DFT results

| Crystal | Symmetry | Case | Method | Remark | Result |
|---|---|---|---|---|---|
| WGeSi | Cmmm | - | rev-vdW-DF2 | - | DOS within ~0.2 eV of EF 0.205 states/eV per atom |
| potassium gallium fluoride (KGaF3) | P-1 | - | GGA-PBEsol | - | ε∞ (isotropic average) 2.217; mean long-wavelength refractive index 1.489 |
| vanadium molybdenum aluminum carbide (V3Mo3Al2C4) | P3m1 | - | GGA-PBEsol | - | DOS within ~0.4 eV of EF 0.644 states/eV per atom; VRH shear modulus G 140.2 GPa; isotropic Young's modulus in the Voigt–Reuss–Hill (VRH) scheme 347.1 GPa; stiffness matrix element C11 415.0 GPa; stiffness matrix element C12 131.4 GPa; stiffness matrix element C13 133.0 GPa |
| potassium lithium antimonide (KLi2Sb) | R-3m | - | PET-OMAD-S+D3(BJ) (machine-learned potential) | - | stiffness matrix element C11 74.72 GPa; stiffness matrix element C12 1.59 GPa; stiffness matrix element C13 10.59 GPa; stiffness matrix element C33 1.58 GPa; stiffness matrix element C44 13.35 GPa |
| barium gold silicide (BaAu2Si2) | I4/mmm | - | GGA-PBEsol | - | bulk modulus B0 91 GPa |
| zirconium titanium niobium germanide (Zr2TiNbGe2) | P-4m2 | - | GGA-PBEsol | - | lowest zone-center optical phonon frequency (negative if imaginary) 118.8 1/cm; e-ph resistivity at room temperature (I ∥ ab) 26.98 μΩ·cm; ρph(300 K) along c 42.28 μΩ·cm; e-ph coupling constant 0.325; electron mean free path λ (300 K) 5.479 nm |
| cubic CsCdCl3 | - | - | r²SCAN | - | VRH shear modulus G 17.39 GPa; isotropic Young's modulus in the Voigt–Reuss–Hill (VRH) scheme 44.98 GPa; stiffness matrix element C11 64.95 GPa; stiffness matrix element C12 21.85 GPa; stiffness matrix element C44 15.06 GPa |
| CaTiTeO6 | P312 | - | r²SCAN | - | atomic volume 12.8 Å3/atom |
| TaMoSe2Te2 | P3m1 | - | r2SCAN+rVV10 | without LO-TO splitting | ω_max(Γ) 314 1/cm |
| 1T-NbTe2 | - | +1.5% uniaxial strain along [11-20] | r2SCAN+D3(BJ) | - | lowest zone-center optical phonon frequency (negative if imaginary) 112.0 1/cm |
| wurtzite InP | - | +3% shear strain between [11-20] and [0001] | GFN1-xTB (tight binding) | - | elastic strain energy 1.520 meV/atom; shearing stress (τ) 0.606 GPa |
| strontium lead fluoride (SrPbF6) | R-3 | - | HSE | - | E_f -2.80 eV per atom |
| CdHg3S3Te | R3m | - | HSE12+SOC | - | hole effective mass (harmonic mean over directions) 0.158 m₀ |
| Cu2HgGeSe2Te2 | Fmm2 | +1.6% biaxial strain in the (010) plane, other dimensions held | GGA-PBEsol | without LO-TO splitting | ω_max(Γ) 226 1/cm |
| CdSnAsSb | R3m | - | optB88-vdW | - | E_f -0.04 eV per atom |
| scandium indium gallium nitride (Sc3In3GaN7) | R3m | +0.5% biaxial strain in the (0001) plane | HSE03 | - | computed lowest direct bandgap 1.850 eV |